Calculated properties

r2SCAN meta-GGA run on trigonal Hf2Ni6Ga in P-3m1, No. 164 finished: DOS at E_F with SOC = 0.47 per eV per atom
r2SCAN meta-GGA run on tetragonal MgHfIr4Zn2 in P4/mmm, No. 123 finished: DOS at E_F with SOC = 0.33 per eV per atom, cohesive energy with SOC = 5.06 eV per atom
r2SCAN+rVV10 run on monoclinic Th4PSe4 in C2/m, No. 12 finished: DOS at E_F with SOC = 0.41 per eV per atom
r2SCAN meta-GGA run on tetragonal Ti4Rh15Sn in P4/mmm, No. 123 finished: DOS at E_F with SOC = 0.86 per eV per atom
r2SCAN meta-GGA run on tetragonal TiPt5Al in P4/mmm, No. 123 finished: DOS at E_F with SOC = 0.36 per eV per atom, cohesive energy with SOC = 5.71 eV per atom
r2SCAN+rVV10 run on tetragonal Ba4InSb4 in P42/nmc, No. 137 finished: DOS at E_F with SOC = 0.50 per eV per atom
r2SCAN+rVV10 run on tetragonal La5PTe4 in I4/mmm, No. 139 finished: DOS at E_F with SOC = 0.54 per eV per atom
r2SCAN+rVV10 run on Ba2PdSn in R3m finished: DOS at E_F with SOC = 0.56 per eV per atom
r2SCAN meta-GGA run on monoclinic ScHf2TaC4 in P2/m, No. 10 finished: DOS at E_F with SOC = 0.13 per eV per atom, cohesive energy with SOC = 7.69 eV per atom
r2SCAN meta-GGA run on tetragonal W2Ru5Ir in I4/mmm, No. 139 finished: DOS at E_F with SOC = 0.72 per eV per atom, cohesive energy with SOC = 6.60 eV per atom
r2SCAN+rVV10 run on monoclinic Sr3CaIr in C2/c, No. 15 finished: DOS at E_F with SOC = 0.56 per eV per atom
r2SCAN meta-GGA run on monoclinic ZrTa5Ru6 in P2/m, No. 10 finished: DOS at E_F with SOC = 0.62 per eV per atom, cohesive energy with SOC = 7.07 eV per atom
r2SCAN meta-GGA run on monoclinic Fe2Ni3Ir in P21/m, No. 11 finished: DOS at E_F with SOC = 0.50 per eV per atom, cohesive energy with SOC = 4.99 eV per atom
r2SCAN meta-GGA run on hexagonal Mg3RhIr2Ga3 in P-62m, No. 189 finished: DOS at E_F with SOC = 0.38 per eV per atom
r2SCAN meta-GGA run on orthorhombic CaMgPtGa in Cmc21, No. 36 finished: DOS at E_F with SOC = 0.39 per eV per atom
r2SCAN+rVV10 run on SrPd2Bi2 in P4/nmm finished: DOS at E_F with SOC = 0.48 per eV per atom
r2SCAN meta-GGA run on tetragonal NbAu4Zn in P4/mmm, No. 123 finished: DOS at E_F with SOC = 0.46 per eV per atom
r2SCAN meta-GGA run on Au4Zn2Ga in Cmcm finished: DOS at E_F with SOC = 0.28 per eV per atom
r2SCAN meta-GGA run on tetragonal W5NiIr4 in P4/mmm, No. 123 finished: DOS at E_F with SOC = 0.55 per eV per atom, cohesive energy with SOC = 7.00 eV per atom
r2SCAN meta-GGA run on rhombohedral Zr2Fe3Ir in R-3m, No. 166 finished: DOS at E_F with SOC = 0.71 per eV per atom, cohesive energy with SOC = 5.67 eV per atom
r2SCAN meta-GGA run on cubic Ca3Ni4Sn4 in I-43m, No. 217 finished: DOS at E_F with SOC = 0.61 per eV per atom
r2SCAN+U run on trigonal Ba3NiSn2O9 in P-3m1, No. 164 finished: DOS at E_F with SOC = 0.34 per eV per atom
r2SCAN meta-GGA run on monoclinic Ba2RhIr3O12 in C2, No. 5 finished: DOS at E_F with SOC = 0.43 per eV per atom
r2SCAN meta-GGA run on AgAuZn in Cm finished: DOS at E_F with SOC = 0.28 per eV per atom